DFT results

DFT (r2SCAN) predicts that Mg2CdTeO6 [#146] has a formation energy per atom of -2.0 eV/atom. r2SCANh gives Al2SiTe [#122] a formation energy per atom of -0.2 eV/atom. DFT (r2SCAN) predicts that Zr2Ru5SiB2 [#127] has a formation energy per atom of -0.8 eV/atom. r2SCAN+D4 predicts that alpha-gallium germanium telluride has a formation energy per atom of 0.1 eV/atom. DFT (r2SCAN) predicts that Cd5ZnO6 [#12] has a formation energy per atom of -1.3 eV/atom. r2SCAN+rVV10 gives Rh7ReSe36Cl24 [#1] a formation energy per atom of -0.5 eV/atom. DFT (r2SCAN) predicts that zirconium silicon selenide (ZrSiSe) [#129] has a formation energy per atom of -1.2 eV/atom. DFT (r2SCAN) gives Sr2La8ZrSi5O26 [#1] a formation energy per atom of -3.5 eV/atom. DFT (r2SCAN) gives Sc3FeC4 [Immm] a formation energy per atom of -0.5 eV/atom. DFT (r2SCAN) gives NaLaNi [P-3m1] a formation energy per atom of -0.1 eV/atom. DFT-PBEsol gives Mn2SiS4 [#62] a formation energy per atom of -0.6 eV/atom. DFT (r2SCAN) gives Sc16ZrGe15O56 [#166] a formation energy per atom of -2.8 eV/atom.